ωB97X-D3(BJ) run on gas-phase silylation TS for PtCl₂(CO)₂ + SiH₂Cl₂ → Pt(SiHCl₂)Cl(CO)₂ + HCl, singlet path, step 2 of 2 finished: H-Cl internuclear distance for the bond formed in going from reactants to products = 1.78 Å, H–Cl Mayer BO (bond made in the reaction) = 0.36
ωB97X-D3(BJ) run on gas-phase TS for protolytic formation of WO(NH₂NH)Cl₃ from WOCl₄ and N₂H₄ with release of HCl, singlet path finished: length of the forming H–Cl bond = 1.45 Å, MBO of the forming H–Cl bond = 0.67
ωB97X-D3(BJ) run on gas-phase TS for protolytic formation of Ta(NH₂NH)Cl₄ from TaCl₅ and N₂H₄ with release of HCl, singlet path, step 1 of 2 finished: H-Cl internuclear distance for the bond formed in going from reactants to products = 1.99 Å, H–Cl Mayer BO (bond made in the reaction) = 0.25
ωB97X-D3(BJ) run on the reactant complex of the gas-phase reaction HfCp2Cl2 + B(OH)(OSiH3)2 → Hf(OB(OSiH3)2)Cp2Cl + HCl, singlet; second reactant: a molecular model of boron's hydroxyl; surface modeled: silica finished: H-Cl internuclear distance for the bond formed in going from reactants to products = 2.30 Å, H–Cl Mayer BO (bond made in the reaction) = 0.08
ωB97X-D3(BJ) run on transition state for MoOCl₄ + C₆H₅OH → MoO(OC₆H₅)Cl₃ + HCl in the gas phase, singlet path; second reactant: a molecular model of a phenolic hydroxyl; surface modeled: an oxidised carbon mask, or a resist finished: length of the forming H–Cl bond = 1.51 Å, MBO of the forming H–Cl bond = 0.58
ωB97X-D3(BJ) run on gas-phase silylation TS for HfCl₄ + SiHCl₃ → Hf(SiCl₃)Cl₃ + HCl, singlet path finished: length of the forming H–Cl bond = 1.43 Å, MBO of the forming H–Cl bond = 0.59
ωB97X-D3(BJ) run on the transition state of the gas-phase protolysis NbCl5 + N2H4 → Nb(NH2NH)Cl4 + HCl, singlet path, step 1 of 2 finished: H-Cl internuclear distance for the bond formed in going from reactants to products = 2.00 Å, H–Cl Mayer BO (bond made in the reaction) = 0.24
ωB97X-D3(BJ) run on gas-phase silylation TS for RhCl(PF₃)₂ + SiH₂Cl₂ → Rh(SiHCl₂)(PF₃)₂ + HCl, singlet path, step 1 of 2 finished: H-Cl internuclear distance for the bond formed in going from reactants to products = 2.81 Å, H–Cl Mayer BO (bond made in the reaction) = 0.00
ωB97X-D3(BJ) run on pre-reaction complex of the gas-phase protolysis TaCl₅ + HN(CH₃)₂ → Ta(N(CH₃)₂)Cl₄ + HCl, singlet finished: H-Cl internuclear distance for the bond formed in going from reactants to products = 2.72 Å, H–Cl Mayer BO (bond made in the reaction) = 0.00
ωB97X-D3(BJ) run on the reactant complex of the gas-phase reaction MoOCl4 + HOSiH2OSiH2OH → MoO(OSiH2OSiH2OH)Cl3 + HCl, singlet; second reactant: a molecular model of a pair of neighbouring silanols; surface modeled: silica finished: H-Cl internuclear distance for the bond formed in going from reactants to products = 2.94 Å, H–Cl Mayer BO (bond made in the reaction) = 0.00
ωB97X-D3(BJ) run on gas-phase silylation TS for SnCl₄ + SiH₄ → Sn(SiH₃)Cl₃ + HCl, singlet path finished: length of the forming H–Cl bond = 1.66 Å, MBO of the forming H–Cl bond = 0.34
ωB97X-D3(BJ) run on the transition state of the gas-phase reaction SiCl3(CH2CH2CH3) + SiH(OSiH3)3 → Si(OSiH3)3(SiCl2(CH2CH2CH3)) + HCl, singlet path; second reactant: a molecular model of a hydride; surface modeled: silica finished: length of the forming H–Cl bond = 1.75 Å, MBO of the forming H–Cl bond = 0.29
ωB97X-D3(BJ) run on the transition state of the gas-phase reaction SiCl(CH3)3 + HOSiH2OSiH2OH → Si(CH3)3(OSiH2OSiH2OH) + HCl, singlet path; second reactant: a molecular model of a pair of neighbouring silanols; surface modeled: silica finished: length of the forming H–Cl bond = 2.09 Å, MBO of the forming H–Cl bond = 0.12
ωB97X-D3(BJ) run on the transition state of the gas-phase silylation SiCl4 + SiH2Cl2 → SiHCl2SiCl3 + HCl, singlet path finished: length of the forming H–Cl bond = 1.64 Å, MBO of the forming H–Cl bond = 0.33
ωB97X-D3(BJ) run on precomplex for the vapor-phase conversion of MoCl₅ and Si(NH₂)(OSiH₃)₃ into Mo(NHSi(OSiH₃)₃)Cl₄ and HCl, doublet; second reactant: a molecular model of an amino group on oxide; surface modeled: silicon oxynitride finished: H-Cl internuclear distance for the bond formed in going from reactants to products = 2.63 Å, H–Cl Mayer BO (bond made in the reaction) = 0.00
ωB97X-D3(BJ) run on transition state for the protolysis reaction WCl₅ + HN(CH₃)₂ → W(N(CH₃)₂)Cl₄ + HCl in the gas phase, doublet path finished: length of the forming H–Cl bond = 1.40 Å, MBO of the forming H–Cl bond = 0.71